Computed values

Q: What does r2SCAN+rVV10 give for a Si atom (in SiH3; bonded to 3 H, and to 2 Ti of the surface) of the adsorbed product of the step SiH3(NiPr2) → SiH3* + NiPr2* on bare TiN(100) surface (θ = 0.86 nm⁻²) (remark: the product may have lower forms)?
A: The Si-H bond length (min) is 1.51 Å, the longest Si–H bond length is 1.57 Å, the shortest Si–Ti_surf bond distance is 2.64 Å, the maximum bond length r_max(Si–Ti_surf) is 3.03 Å and the perpendicular height above the outermost heavy atom of the adsorbate-free substrate is 2.4 Å.

Q: What does r2SCAN+rVV10 give for a Si atom (in a molecule with no bond to the surface; bonded to 3 H and N) of intact adsorbed SiH3(NiPr2) on bare Ir(111) (coverage 0.98 per nm²) (remark: at best metastable, as a reacted form is lower)?
A: The Si-H bond length (min) is 1.48 Å, the longest Si–H bond length is 1.49 Å, the bonded Si–N distance is 1.72 Å and the perpendicular height above the outermost heavy atom of the adsorbate-free substrate is 6.1 Å.

Q: What does r2SCAN+rVV10 give for a Si atom (in H8NSi3; bonded to 3 H and N, and to Cu of the surface) of reacted trisilylamine (split into H8NSi3 (on Cu and O) and H (on Cu)) on bare Cu2O(111) surface (θ = 0.81 nm⁻²) (remark: another termination may be more stable; the surface is metastable, as it has a lower form; other products may be lower)?
A: The Si-H bond length (min) is 1.47 Å, the longest Si–H bond length is 1.57 Å, the bonded Si–N distance is 1.72 Å, the Si–Cu bond length to the surface is 2.81 Å and the perpendicular height above the outermost heavy atom of the adsorbate-free substrate is 1.9 Å.

Q: What does r2SCAN+rVV10 give for a Si atom (in SiH3; bonded to 3 H, and to Si of the surface) of the adsorbed product of the step Si-H* + SiH3(NiPr2) → Si-SiH3* + HNiPr2 on Si(110), with one H on each top Si atom (coverage 0.80 per nm²) (remark: the product may have lower forms)?
A: The Si-H bond length (min) is 1.48 Å, the longest Si–H bond length is 1.49 Å, the d(Si–Si) to the surface is 2.35 Å and the perpendicular height above the outermost heavy atom of the adsorbate-free substrate is 2.2 Å.